{"formula": "hexagonal RbZnP", "sg": "P6₃/mmc", "case": "at the lattice parameters of KZnP", "xc": "hybrid DFT (HSE06)", "theoretical band gap [eV]": 1.7}
{"formula": "rhombohedral Y₂CrN", "sg": "R3̄m", "case": "+3% (0001) biaxial strain", "xc": "hybrid DFT (HSE06)", "theoretical band gap [eV]": 0.0}